DFT (PBEsol) predicts that Ir₅Al in Cmmm has a density of states N(E) averaged over approximately EF ± 0.4 eV of 0.851 states/eV per atom.

HISS gives the (0 1 0) facet of HfTi₂VO₈ in Immm (9.8 Å thick film) (remark: doubtful: it includes the strain energy of another functional's geometry) an E_surf of 0.86 J/m2.

DFT (r2SCAN) gives the (100) surface of IrPdGe in P4/nmm (5.8 Å film) a density of states N(E) averaged over approximately EF ± 0.2 eV of 0.638 states/eV per atom.

DFT (PBEsol) predicts that the (1 1 0) facet of TiTaMoCo in F-43m (8.7 Å thick film) has a work function φ of 4.63 eV.

hybrid DFT (HSE06) gives Bi(Br)[0] in a sheet of bismuth selenide bromide (BiSeBr) (supercell size: 36 atoms) (remark: doubtful) an IP of 6.01 eV.

vdW-DF-cx gives the (1 1 0) facet of TiPd₄ in I4/m (4.4 Å thick film) (remark: doubtful: it includes the strain energy of another functional's geometry) an E_surf of 2.30 J/m2.

DFT (r2SCAN) gives Cl(Se) (site 1 of 5) in Hf₂Pt₃Se₅Te₅ in Cm (substitution level 1/10) (remark: doubtful: it includes the strain energy of another functional's geometry) a substitution energy E_sub of 0.10 eV.

DFT (PBEsol) gives Sc₃BiS₆ in P2₁/m a minimum optical phonon frequency ω_min at the Γ point (imaginary modes negative) of 37.23 cm⁻¹.